{"compound": "tetragonal (P4mm) BaTiO₃(001) sandwiched between short-circuited Pt(001) electrodes", "system": "17 cation planes, BaO-terminated, fcc Pt strained to the film, abrupt single-domain model, all outermost cations at the top interface replaced by Ca, P pointing away from the top interface, planes numbered from the interface P points away from", "method": "r2SCAN+rVV10", "remark": "not checked against measurements", "out-of-plane polar displacement of cations relative to anions in cation layer 7 [Å]": 0.14, "out-of-plane polar displacement of cations relative to anions in cation layer 8 [Å]": 0.15, "out-of-plane polar displacement of cations relative to anions in cation layer 9 [Å]": 0.14, "out-of-plane polar displacement of cations relative to anions in cation layer 10 [Å]": 0.15, "out-of-plane polar displacement of cations relative to anions in cation layer 11 [Å]": 0.14, "out-of-plane polar displacement of cations relative to anions in cation layer 12 [Å]": 0.15}
{"compound": "a shorted capacitor of tetragonal (P4mm) KNbO3 (001) between TiN(001) electrodes", "system": "16 cation planes thick, ending in NbO2 below and KO above, rock-salt TiN strained to fit the film, started as one domain, polarized away from the top interface, planes counted from the interface that the polarization points away from", "method": "r2SCAN+rVV10", "remark": "not checked against measurements; the electrode is strained by up to 6.0%", "out-of-plane polar displacement of cations relative to anions in cation layer 7 [Å]": 0.10, "out-of-plane polar displacement of cations relative to anions in cation layer 8 [Å]": 0.16, "out-of-plane polar displacement of cations relative to anions in cation layer 9 [Å]": 0.10, "out-of-plane polar displacement of cations relative to anions in cation layer 10 [Å]": 0.15, "out-of-plane polar displacement of cations relative to anions in cation layer 11 [Å]": 0.09, "out-of-plane polar displacement of cations relative to anions in cation layer 12 [Å]": 0.13}
{"compound": "wurtzite Al₀.₆₇Sc₀.₃₃N(0001) film sandwiched between Ta-terminated TaN(111) electrodes under short-circuit conditions", "system": "8 cation planes thick, ordered alloy with zigzag chains of the rarer cation, rock-salt TaN strained to fit the film, abrupt single-domain model, polarized from bottom to top, with one N vacancy in the outermost layer at the top interface, one per 55 Å², neutral cell, planes counted from the interface that the polarization points away from", "method": "r2SCAN+rVV10", "remark": "not checked against measurements; the electrode is strained by up to 5.4%; an electrode reconstructed", "out-of-plane polar displacement of cations relative to anions in cation layer 7 [Å]": 0.49, "out-of-plane polar displacement of cations relative to anions in cation layer 8 [Å]": 0.44}
{"compound": "short-circuited Pt(111)/wurtzite Al₀.₆₇Sc₀.₃₃N(0001)/Pt(111) capacitor", "system": "8 cation planes thick, ordered alloy with zigzag chains of the rarer cation, fcc Pt strained to fit the film, abrupt single-domain model, polarized from bottom to top, with one added N atom in the bottom electrode, one per 55 Å², neutral cell, planes counted from the interface that the polarization points away from", "method": "r2SCAN+rVV10", "remark": "not checked against measurements", "out-of-plane polar displacement of cations relative to anions in cation layer 7 [Å]": 0.51, "out-of-plane polar displacement of cations relative to anions in cation layer 8 [Å]": 0.56}